1. gas-phase conversion of W(CH₃O)₂Br₃ to W(CH₃O)₃Br₂ via protonolysis by CH₃OH with release of HBr: ωB97X-D3(BJ) reaction entropy change ΔS at 298 K and a pressure of 1 bar -16.9 J/(mol K), change in zero-point energy on reaction -10.7 kJ/mol
2. gas-phase conversion of WOF₄ to WO(PH₂)F₃ via protonolysis by PH₃ with release of HF: ωB97X-D3(BJ) reaction entropy change ΔS at 298 K and a pressure of 1 bar 3.4 J/(mol K), change in zero-point energy on reaction 1.8 kJ/mol
3. gas-phase abstraction Cu(P(CH3)3)Cp + H → Cu(P(CH2)(CH3)2)Cp + H2: ωB97X-D3(BJ) reaction entropy change ΔS at 298 K and a pressure of 1 bar 31.2 J/(mol K), change in zero-point energy on reaction -10.6 kJ/mol
4. gas-phase ligand exchange AlH(CH3)2 + Si(CH3)3(N(CH3)2) → Al(N(CH3)2)(CH3)2 + SiH(CH3)3: ωB97X-D3(BJ) reaction entropy change ΔS at 298 K and a pressure of 1 bar -17.3 J/(mol K), change in zero-point energy on reaction 5.7 kJ/mol